Crystal & Space group & Case & Functional & Energy of formation [eV] \\
\hline
Zn$_4$Y$_3$Sr & No. 123 & V$_\text{Y}^{0}$ (site 3 of 3), relative to the pure elements, supercell of 32 atoms & r2SCAN+rVV10 & 2.33 \\